| Formula | Method | Remark | Activation energy including any defect formation [eV] |
|---|---|---|---|
| bulk diffusion of Cl in Cu | RPBE | the same calculation in r2SCAN missed its lab check | 1.25 |